v2-sregTM gives RuCuAl4 [P4/nbm] a density of states within about 0.4 eV of the Fermi energy of 0.423 states/eV per atom.
r2SCAN+D3(BJ) predicts that 4H(a)-TaSe2 has a density of states within about 0.4 eV of the Fermi energy of 0.637 states/eV per atom.
r2SCAN gives P substituting for S (site 3 of 3) in TiSnS2Se2 [Cm] (1 in 12) a density of states within about 0.4 eV of the Fermi energy of 0.277 states/eV per atom.
r2SCAN+D3(BJ) gives a neutral N vacancy defect (site 2 of 2) in Y2ScZr3N6 [C2/m] (periodic cell with 36 atoms) a density of states within about 0.4 eV of the Fermi energy of 0.237 states/eV per atom.
PBEsol predicts that Y2Ni3Cu [P63/mmc] has a density of states within about 0.4 eV of the Fermi energy of 0.605 states/eV per atom, a VRH shear modulus G of 48.78 GPa, a Young's modulus (Voigt–Reuss–Hill average) of 129.4 GPa, a C11 of 196.5 GPa, a C12 of 75.73 GPa and a C13 of 93.61 GPa.
SCAN+rVV10 gives ScHf2Si2 [P4/mbm] a density of states within about 0.4 eV of the Fermi energy of 0.757 states/eV per atom.
PBEsol predicts that a Ru-for-Co substitution (next to 6 Co, 3 Fe and 3 Ni) in FeCoNi3 [P3m1] (x_Ru = 25%) has a density of states within about 0.4 eV of the Fermi energy of 1.238 states/eV per atom, a spin polarisation in the vicinity of the Fermi level of -44.72 %, a total magnetization of the cell of 20.93 μB and a maximum spin magnetic moment on a single atom of 2.434 μB.
HSE06 predicts that Pt10In5Ga [P2/m] has a density of states within about 0.4 eV of the Fermi energy of 0.252 states/eV per atom and a mixing energy relative to Pt5Ga3 and Pt5In3 in the Pbam structure of -1.775 meV per atom.
r2SCAN predicts that a neutral Si vacancy defect (site 2 of 2) in Sn5Ge5Si2 [Cm] (periodic cell with 36 atoms) (remark: doubtful: a label or description may not fit the structure that was computed) has a density of states within about 0.4 eV of the Fermi energy of 0.184 states/eV per atom.
BEEF-vdW predicts that Sr4Zn [Pm-3m] has a density of states within about 0.4 eV of the Fermi energy of 1.365 states/eV per atom.
MGGAC predicts that Ti5Ge3O [P63/mcm] has a density of states within about 0.4 eV of the Fermi energy of 0.527 states/eV per atom.
r2SCAN predicts that a S-for-O substitution in infinite-layer CaCuO2 (1 out of 16) has a density of states within about 0.4 eV of the Fermi energy of 0.181 states/eV per atom.
WC gives delafossite YbAgO2 a density of states within about 0.4 eV of the Fermi energy of 2.822 states/eV per atom.
HISS gives a neutral Cu vacancy in Ag4CuIn [P4/mmm] (24-atom cell) a density of states within about 0.4 eV of the Fermi energy of 0.256 states/eV per atom.
vdW-DF-cx predicts that Pt substituting for Rh in Hf3Rh2In3 [P-62m] (1 in 6) (remark: doubtful) has a density of states within about 0.4 eV of the Fermi energy of 0.481 states/eV per atom.
r2SCAN gives a Ru-for-In substitution (6-fold site) in Pt2In3 [P-3m1] (1 out of 18) a density of states within about 0.4 eV of the Fermi energy of 0.366 states/eV per atom.
vdW-DF-C09 predicts that a Si-for-Al substitution in Ti4Al3 [Cmmm] (1 out of 12) has a density of states within about 0.4 eV of the Fermi energy of 0.667 states/eV per atom.
MS-PBEl gives GeSi3C3Sn [Pm] a density of states within about 0.4 eV of the Fermi energy of 0.071 states/eV per atom.
r2SCAN gives Mn substituting for Ti in Ti2MoBi [P4/mmm] (1 in 16) a density of states within about 0.4 eV of the Fermi energy of 0.659 states/eV per atom, a spin polarisation in the vicinity of the Fermi level of 1.28 %, a total magnetization of the cell of 2.986 μB and a maximum spin magnetic moment on a single atom of 3.676 μB.
PBEsol predicts that Ge substituting for N (site 2 of 2) in Mg3MoN3 [Cmcm] (1 in 12) (remark: doubtful: the cells may differ in a second way, such as a distortion that only some of them made, so their differences needn't come from the stated change) has a density of states within about 0.4 eV of the Fermi energy of 0.331 states/eV per atom.
PBEsol gives Sb substituting for Bi in Cu4Sn3Bi [Pmm2] (1 in 4) a density of states within about 0.4 eV of the Fermi energy of 0.355 states/eV per atom.
r2SCAN predicts that neutral Pt on the Ni site in CoPt2Ni [Pmm2] (periodic cell with 32 atoms) has a density of states within about 0.4 eV of the Fermi energy of 0.912 states/eV per atom, a spin polarisation in the vicinity of the Fermi level of -59.42 %, a total magnetization of the cell of 28.53 μB and a maximum spin magnetic moment on a single atom of 2.185 μB.
PBEsol gives a neutral Al vacancy (site 1 of 5) in InAl5N4P2 [Cm] (36-atom cell) a density of states within about 0.4 eV of the Fermi energy of 0.060 states/eV per atom.
vdW-DF3-opt1 predicts that a Pb-for-In substitution in Sc6In2O [Fm-3m] (1 out of 8) has a density of states within about 0.4 eV of the Fermi energy of 1.077 states/eV per atom.
AM05 predicts that B substituting for C (3-fold site) in Y2Cr2C3 [C2/m] (1 in 12) has a density of states within about 0.4 eV of the Fermi energy of 0.628 states/eV per atom.
HSE06 predicts that a P-for-C substitution (next to 3 Ti and 3 Zr) in Zr2Ti2VC5 [R-3m] (1 out of 20) has a density of states within about 0.4 eV of the Fermi energy of 0.180 states/eV per atom.
SCAN+rVV10 predicts that LaRhBN [P4/nmm] has a density of states within about 0.4 eV of the Fermi energy of 0.192 states/eV per atom.
optB88-vdW gives a Mg-for-Zr substitution in ZrS [P4/nmm] (x_Mg = 25%) a density of states within about 0.4 eV of the Fermi energy of 0.376 states/eV per atom.
PBEsol gives neutral Sr on the La site (site 3 of 3) in SrLa3Ti4O12 [Pmm2] (periodic cell with 40 atoms) a density of states within about 0.4 eV of the Fermi energy of 0.332 states/eV per atom.
HSE12 gives Co3Ag2PdSb6 [R-3] (remark: doubtful: the run may have ended in a false, metastable or unconverged electronic or spin state) a density of states within about 0.4 eV of the Fermi energy of 0.334 states/eV per atom and a mixing energy relative to CoPdSb2 and CoAgSb2 in the P-3m1 structure of 3.205 meV per atom.
HSE06 predicts that Hf4NbC2N3 [Cm] has a density of states within about 0.4 eV of the Fermi energy of 0.226 states/eV per atom.
PBEsol gives LaPd2Al3 [P6/mmm] a density of states within about 0.4 eV of the Fermi energy of 0.489 states/eV per atom.